{"formula": "hydroxylated α-cristobalite SiO2(101) (single silanols, 4.9 OH/nm²)", "case": "band of the O-H stretch of OH bonded to Si (one mode per cell) at the reacting site before the step O-SiMe3* + ZrCp(NMe2)3 → O-Zr(C5H5)(NMe2)2* + SiMe3(NMe2) (earlier: SiMe3(NMe2) binds at O-H and loses NMe2 as HNMe2), simulation cell of 1.6 nm²", "xc": "r2SCAN+rVV10", "remark": "not checked against measurements", "IR intensity per cell from the dynamic dipole normal to the surface [km/mol]": 29}